Computed values

GaCuPtNi in Pmmm by r²SCAN -> shear modulus 80.3 GPa, Young's modulus 212 GPa, Poisson ratio 0.32, density 12.6 g/cm³, hydrostatic bulk modulus 200 GPa, universal anisotropy index 0.55
BeCdSe₂ in P4̄m2 by r²SCAN -> volume 22.5 Å³/atom